Calculated properties

TiVS3 [R-3] by r2SCAN meta-GGA → average spin moment m_s per V site including the moments it induces 2.47 Bohr magnetons
lanthanum magnesium manganese selenide La₂MgMnSe₅ [Cmc2₁, no. 36] by r2SCAN meta-GGA → average spin moment m_s per Mn site including the moments it induces 4.91 Bohr magnetons
Nd₇VO₄Se₈ [Pbam, no. 55] by r2SCAN meta-GGA → average spin moment m_s per V site including the moments it induces 2 Bohr magnetons
CrNbO4 [Pbcn] by r2SCAN+U → average spin moment m_s per Cr site including the moments it induces 3 Bohr magnetons
MgMnTe2 [R3m] by r2SCAN meta-GGA → average spin moment m_s per Mn site including the moments it induces 4.9 Bohr magnetons
ZnNiGaO4 [C2/c] by r2SCAN+U → average spin moment m_s per Ni site including the moments it induces 1 Bohr magnetons
EuZnGe [P63/mmc] by r2SCAN+U → average spin moment m_s per Eu site including the moments it induces 7.02 Bohr magnetons
strontium yttrium copper oxide SrYCu₂O₅ [P4/mmm, no. 123] by r2SCAN meta-GGA → average spin moment m_s per Cu site including the moments it induces 1.04 Bohr magnetons
V₂CSb [P6₃/mmc, no. 194] by r2SCAN meta-GGA (remark: With all its spins parallel, the crystal lies 24 meV per spin above this order in r2SCAN, which is far less than in the model. So its spins don't follow the model, and none of these values can be relied on) → average spin moment m_s per V site including the moments it induces 0.79 Bohr magnetons
C₆H₄CoN₄O₂ [P2₁2₁2₁, no. 19] by r2SCAN+rVV10 → average spin moment m_s per Co site including the moments it induces 3 Bohr magnetons
WO(PO₄) [Pna2₁, no. 33] by r2SCAN+U → average spin moment m_s per W site including the moments it induces 1 Bohr magnetons
EuICl [Pnma, no. 62] by r2SCAN+U → average spin moment m_s per Eu site including the moments it induces 6.97 Bohr magnetons
La₂Cr₂C₂N [C2/m, no. 12] by r2SCAN meta-GGA → average spin moment m_s per Cr site including the moments it induces 1.21 Bohr magnetons
C₁₂H₁₀MnN₂O₆ [C2/c, no. 15] by r2SCAN+rVV10 → average spin moment m_s per Mn site including the moments it induces 5 Bohr magnetons
Ta2CrCo3 [R-3m] by r2SCAN meta-GGA → average spin moment m_s per Cr site including the moments it induces 1.08 Bohr magnetons, average spin moment m_s per Co site including the moments it induces 1.43 Bohr magnetons
kröhnkite-type Na₂Mn(SO₄)₂·2H₂O by r2SCAN+U → average spin moment m_s per Mn site including the moments it induces 5 Bohr magnetons
nickel rhodium fluoride NiRh₂F₁₂ [P1̄, no. 2] by r2SCAN+U+rVV10 → average spin moment m_s per Ni site including the moments it induces 2 Bohr magnetons, average spin moment m_s per Rh site including the moments it induces 2 Bohr magnetons
copper indium gallium oxide CuInGaO₄ [R3m, no. 160] by r2SCAN+U → average spin moment m_s per Cu site including the moments it induces 1 Bohr magnetons
cubic double perovskite Sr2MnWO6 [Fm-3m] by r2SCAN+U → average spin moment m_s per Mn site including the moments it induces 5 Bohr magnetons
Rb3CrBr6 [R-3c] by r2SCAN+U+rVV10 → average spin moment m_s per Cr site including the moments it induces 3 Bohr magnetons
sodium manganese arsenide NaMnAs [P4/nmm, no. 129] by r2SCAN meta-GGA → average spin moment m_s per Mn site including the moments it induces 4.49 Bohr magnetons
intermetallic Ba₄SrIn₂ [R3̄m, no. 166] by r2SCAN meta-GGA → average spin moment m_s per Sr site including the moments it induces 0.18 Bohr magnetons, average spin moment m_s per In site including the moments it induces 0.10 Bohr magnetons
C₄H₄MnN₈O₂ [P2₁/c, no. 14] by r2SCAN+rVV10 → average spin moment m_s per Mn site including the moments it induces 5 Bohr magnetons
Fe2TaGa [Fm-3m] by r2SCAN meta-GGA (remark: With all its spins parallel, the crystal lies 14 meV per spin above this order in r2SCAN, which is far less than in the model. So its spins don't follow the model, and none of these values can be relied on) → average spin moment m_s per Fe site including the moments it induces 1.48 Bohr magnetons
K3Zn2FeF9 [C2/m] by r2SCAN+U → average spin moment m_s per Fe site including the moments it induces 4 Bohr magnetons
strontium chromium vanadium oxide Sr₃CrV₂O₉ [P3̄m1, no. 164] by r2SCAN meta-GGA → average spin moment m_s per Cr site including the moments it induces 2.69 Bohr magnetons, average spin moment m_s per V site including the moments it induces 0.35 Bohr magnetons
magnesium nickel platinum oxide Mg₃Ni₃PtO₈ [R3̄m, no. 166] by r2SCAN+U → average spin moment m_s per Ni site including the moments it induces 2 Bohr magnetons
BiNiIO6 [P-31c] by r2SCAN meta-GGA → average spin moment m_s per Ni site including the moments it induces 2 Bohr magnetons
intermetallic ZrAgAu [P2₁/m, no. 11] by r2SCAN meta-GGA → average spin moment m_s per Zr site including the moments it induces 0.46 Bohr magnetons
FeV(PO₄)₂F₂ [P1̄, no. 2] by r2SCAN+U → average spin moment m_s per Fe site including the moments it induces 5 Bohr magnetons
potassium manganese protactinium selenide KMnPaSe₄ [P2₁/m, no. 11] by r2SCAN+rVV10 (remark: Some of its fitted couplings may be false, so none of these values can be relied on) → average spin moment m_s per Mn site including the moments it induces 5 Bohr magnetons
Ba2FeTeO6 [C2/m] by r2SCAN+U → average spin moment m_s per Fe site including the moments it induces 4 Bohr magnetons